DFT results

With DFT (r2SCAN), we obtain for As2 La1 Ni5 (Immm, No. 71) a partial DOS of La 5d states at EF per eV and La atom of 0.40, a partial DOS of La 4f states at EF per eV and La atom of 0.077, a partial DOS of Ni 3d states at EF per eV and Ni atom of 0.86, a partial DOS of As 4s states at EF per eV and As atom of 0.028 and a partial DOS of As 4p states at EF per eV and As atom of 0.42.
Calculations on Au2 Ba1 Ga2 Mg2 (R-3m, No. 166) with DFT (r2SCAN) yield an occupation n_5p per Ba atom of 6.0, a Ba 5p-band center vs. EF (occupied states) of -13.90 eV, an occupation n_5d per Au atom of 9.7, an Au 5d-band center vs. EF (occupied states) of -5.18 eV, an occupation n_4s per Ga atom of 1.6 and a Ga 4s-band center vs. EF (occupied states) of -6.22 eV.